compound, space group, method, "absorption cross section per particle volume (C_abs/V) for a small sphere immersed in water, 400 to 700 nm [μm²/μm³]", "absorption cross section per particle volume (C_abs/V) for a small sphere immersed in water, 700 to 1350 nm [μm²/μm³]"
cubic ZrNi₂Zn, "Fm-3m, cubic", r²SCAN, 15, 9.0